## Sr₂BaCd (space group P4mm)
r2SCAN meta-GGA results
minimum optical phonon frequency ω_min at the Γ point (imaginary modes negative): 50.33 1/cm

## PtZnGe₄N₄ (space group P4₂/mcm)
HISS results
minimum optical phonon frequency ω_min at the Γ point (imaginary modes negative): -51.47 1/cm

## InAl₃Ga₂N₆ (space group Cm), +3% biaxial strain in the (001) plane
r2SCAN meta-GGA results
minimum optical phonon frequency ω_min at the Γ point (imaginary modes negative): 145.2 1/cm
⟨ε∞⟩: 5.171
isotropically averaged refractive index n(λ → ∞): 2.274

## ScAl₄As₅ (space group I-4)
HSE06 hybrid DFT results
minimum optical phonon frequency ω_min at the Γ point (imaginary modes negative): 98.40 1/cm

## Zr₂Pt₂GaSb (space group I-42d), at 4 GPa
HSE06 hybrid DFT results
minimum optical phonon frequency ω_min at the Γ point (imaginary modes negative): 105.8 1/cm

## KAsF₄ (space group C2), +1.5% biaxial strain in the (001) plane, other dimensions held
r2SCAN meta-GGA results
minimum optical phonon frequency ω_min at the Γ point (imaginary modes negative): 82.04 1/cm
⟨ε∞⟩: 2.104
isotropically averaged refractive index n(λ → ∞): 1.450

## KLaTi₂O₆ (space group C2/m)
SevenNet-0 (machine-learned potential) results
minimum optical phonon frequency ω_min at the Γ point (imaginary modes negative): 34.74 1/cm

## ordered In₀.₇₅Al₀.₂₅ (space group Cmmm)
PET-MAD-S 1.6 (machine-learned potential) results
minimum optical phonon frequency ω_min at the Γ point (imaginary modes negative): -32.25 1/cm

## Al₂Se₅ (space group I4/m), -0.5% biaxial strain in the (001) plane
r²SCAN+D3(BJ)-ATM results
minimum optical phonon frequency ω_min at the Γ point (imaginary modes negative): 102.6 1/cm
⟨ε∞⟩: 8.620
isotropically averaged refractive index n(λ → ∞): 2.936
ne − no: -0.760

## SrPtP (space group P-6m2)
HSE06 hybrid DFT results
minimum optical phonon frequency ω_min at the Γ point (imaginary modes negative): 107.2 1/cm

## IrCu (space group I4₁/amd)
PET-OMat-S (machine-learned potential) results
minimum optical phonon frequency ω_min at the Γ point (imaginary modes negative): 120.3 1/cm

## SnPb₂SSe₂ (space group P-3m1)
PET-OMAD-S (machine-learned potential) results
minimum optical phonon frequency ω_min at the Γ point (imaginary modes negative): 43.80 1/cm

## Hf3Si2 (space group P4/mbm), -1% biaxial strain in the (110) plane
DFT (PBEsol) results
minimum optical phonon frequency ω_min at the Γ point (imaginary modes negative): 99.01 1/cm

## ordered Cd₀.₆Hg₀.₄Se (space group R3m), +1% biaxial strain in the (10-10) plane, other dimensions held
DFT (PBEsol) results
minimum optical phonon frequency ω_min at the Γ point (imaginary modes negative): 18.96 1/cm

## MnFeZn4 (space group P4/mmm)
HSE06 hybrid DFT results
remark: doubtful
minimum optical phonon frequency ω_min at the Γ point (imaginary modes negative): 78.85 1/cm

## ordered Mg₀.₂Zn₀.₈S₀.₆Te₀.₄ (space group Imm2), -2% uniaxial strain along [100]
r2SCAN meta-GGA results
minimum optical phonon frequency ω_min at the Γ point (imaginary modes negative): 41.52 1/cm
⟨ε∞⟩: 5.984
isotropically averaged refractive index n(λ → ∞): 2.446

## GeBi₂Te₄ (space group R-3m), -1% uniaxial strain along [0001]
r²SCAN+rVV10 results
minimum optical phonon frequency ω_min at the Γ point (imaginary modes negative): 28.27 1/cm

## Al₃AsSb₂ (space group P3m1), at 0.5 GPa
r2SCAN meta-GGA results
minimum optical phonon frequency ω_min at the Γ point (imaginary modes negative): 49.97 1/cm
orientation-averaged phonon thermal conductivity at 300 K: 39.17 W m⁻¹ K⁻¹
basal-plane (⊥ c) lattice thermal conductivity at T = 300 K: 41.52 W m⁻¹ K⁻¹
lattice thermal conductivity κL along c at 300 K: 34.48 W m⁻¹ K⁻¹
lattice thermal conductivity (κxx + κyy + κzz)/3 at 300 K with one isotope per element: 40.12 W m⁻¹ K⁻¹

## Zn₂GeTe₄ (space group I-42m), +0.75% uniaxial strain along [100]
HSE06 hybrid DFT results
minimum optical phonon frequency ω_min at the Γ point (imaginary modes negative): 55.53 1/cm

## Ba₃Lu₄O₉ (space group R32), +5.4% shear strain between [11-20] and [1-100]
DFT (PBEsol) results
minimum optical phonon frequency ω_min at the Γ point (imaginary modes negative): 16.51 1/cm
⟨ε∞⟩: 4.428
isotropically averaged refractive index n(λ → ∞): 2.104

## SrMgAl₄ (space group P6/mmm), +2% uniaxial strain along [11-20], other dimensions held
PET-MAD-S 1.6 (machine-learned potential) results
minimum optical phonon frequency ω_min at the Γ point (imaginary modes negative): 101.7 1/cm

## Ta3HfW2 (space group P4/mmm)
HSE06 hybrid DFT results
minimum optical phonon frequency ω_min at the Γ point (imaginary modes negative): 45.21 1/cm

## Cu₂HgSiSeS₂Te (space group Cm)
HSE06 hybrid DFT results
minimum optical phonon frequency ω_min at the Γ point (imaginary modes negative): 22.76 1/cm

## Cu₄PtAl₅ (space group P4/mmm)
PET-MAD-S 1.6 (machine-learned potential) results
minimum optical phonon frequency ω_min at the Γ point (imaginary modes negative): 65.84 1/cm

## Li₆AsBi (space group P-6m2)
DFT (PBEsol) results
minimum optical phonon frequency ω_min at the Γ point (imaginary modes negative): 58.80 1/cm

## Ti₄NbC₄ (space group I4/m)
HSE06 hybrid DFT results
minimum optical phonon frequency ω_min at the Γ point (imaginary modes negative): 182.3 1/cm

## B4N2PAs (space group P3m1), at 6 GPa
HSE06 hybrid DFT results
minimum optical phonon frequency ω_min at the Γ point (imaginary modes negative): 136.0 1/cm

## Rb₂GeSeTe (space group P2₁/m)
DFT (PBEsol) results
minimum optical phonon frequency ω_min at the Γ point (imaginary modes negative): 28.91 1/cm

## OI₂ (space group I4₁/amd)
r²SCAN+D3(BJ) results
minimum optical phonon frequency ω_min at the Γ point (imaginary modes negative): -42.45 1/cm

## antiperovskite Sc₃TlC
DFT-LDA results
minimum optical phonon frequency ω_min at the Γ point (imaginary modes negative): 119.9 1/cm

## Ca₄RuN₄ (space group P-1)
r2SCAN meta-GGA results
minimum optical phonon frequency ω_min at the Γ point (imaginary modes negative): 122.5 1/cm

## K₄ZnSb₂ (space group R-3m), -2% biaxial strain in the (10-10) plane
DFT (PBEsol) results
minimum optical phonon frequency ω_min at the Γ point (imaginary modes negative): 20.97 1/cm